Simulation summary

Task: estimate the PBEsol on HSE06 geometries result for Zn on Ga's site next to Zn on Ga's site in InGaZnO4 [P2/m] (Ga and Zn ordered in rows, charge -1, spin 1/2, about Cs symmetry).
Answer: net spin on all the Ga atoms 0.00 electrons, net spin on all the In atoms 0.00 electrons, net spin on all the O atoms 0.90 electrons and net spin on all the Zn atoms 0.11 electrons

Task: estimate the DD-PBE0 on HSE06 geometries result for O-site N in beta-gallium oxide (charge +2, spin 1/2, on the O site with 3 Ga at a mean 1.91 Å, about C1 symmetry).
Answer: net spin on all the Ga atoms 0.01 electrons, net spin on all the N atoms 0.69 electrons and net spin on all the O atoms 0.30 electrons

Q: What does DD-PBE0 on HSE06 geometries give for a Ga vacancy in zinc-blende gallium phosphide [F-43m, cubic] (charge -1, spin 1, about C3v symmetry)?
A: The net spin on all the Ga atoms is 0.20 electrons and the net spin on all the P atoms is 1.80 electrons.

Task: estimate the DD-PBE0 on HSE06 geometries result for antisite Ga on the N sublattice in wurtzite gallium nitride (charge +3, spin 1/2, about Cs symmetry) (remark: this charge is never the stable one).
Answer: net spin on all the Ga atoms 0.64 electrons and net spin on all the N atoms 0.36 electrons

Q: What does PBEsol on HSE06 geometries give for In-site Ga next to an In vacancy in cubic indium oxide (charge 0, spin 1/2, on the In site with 6 O at a mean 2.19 Å and the In site with 6 O at a mean 2.19 Å, about C1 symmetry)?
A: The net spin on all the Ga atoms is 0.00 electrons, the net spin on all the In atoms is 0.00 electrons and the net spin on all the O atoms is 1.00 electrons.